Computed values

According to r²SCAN, Cs2OsO2F4 in C2/m (uniaxial strain ∥ [001]: -1.2%) has a largest O–ligand distance in the first coordination shell of 1.737 Å and an average transverse strain of 0.294 %. According to r²SCAN, MnPd2PtO6 in Cmmm ((001) biaxial strain, ε = +0.75%) has a largest O–ligand distance in the first coordination shell of 2.123 Å and an out-of-plane strain ε⊥ for the (001) orientation of -1.090 %. According to r²SCAN, CaCdAl8O14 in C2 (uniaxial strain ∥ [010]: +0.75%) has a largest O–ligand distance in the first coordination shell of 1.802 Å. At the r²SCAN level, Y2InCu3O6 in C2/m (under an applied pressure of 12 GPa) shows a largest O–ligand distance in the first coordination shell of 1.781 Å and a (V − V0)/V0 of -7.847 %. At the r²SCAN level, ramsdellite TiO2 shows a largest O–ligand distance in the first coordination shell of 2.101 Å. At the HSE06 level, K2Cd2OSe2 in C2/m ((010) biaxial strain, ε = -3%) shows a largest O–ligand distance in the first coordination shell of 2.091 Å and an out-of-plane strain ε⊥ for the (010) orientation of 1.626 %. According to r2SCAN+D3(BJ), PtSeSO8 in Cm ((010) biaxial strain, ε = -0.8%) has a largest O–ligand distance in the first coordination shell of 1.717 Å. According to r²SCAN, monoclinic ZrO2 in P21/c (at 5 GPa) has a largest O–ligand distance in the first coordination shell of 2.225 Å and a (V − V0)/V0 of -3.220 %.